Within r²SCAN ΔSCF on r²SCAN+rVV10 geometries, a C atom (bonded to 3 H and C; one of 2 alike) of intact adsorbed iPrOH on HfO2(001) (monoclinic, clean surface) (coverage 0.95 × 10¹⁴ cm⁻²) (remark: its lab check passed, but had no case like this; the surface is metastable, as it has a lower form; at best metastable, as a reacted form is lower; a bond of the surface opens) is found to have a core-level C 1s binding energy (from the vacuum level of the adsorbate-free surface, calibrated to one measured line) of 290.66 eV.
Within DD-r²SCAN, the Vac_Si-Zr_Si complex in alpha-quartz SiO2 [P3221, trigonal] (spin magnetic moments of 1 and 0 μB in charge states -1 and -2, respectively) (remark: the same atoms are lower as another defect; it has rearranged away from the named sites) is found to have a transition level above valence band (-1/-2) of 6.11 eV and a transition level below conduction band (-1/-2) of 4.47 eV.